DFT results

Ni4Cu2Si7 [C2/m] was studied in DFT (r2SCAN), where its Ni–Si nearest-neighbor distance equals 2.25 Å and its Cu–Si nearest-neighbor distance equals 2.38 Å.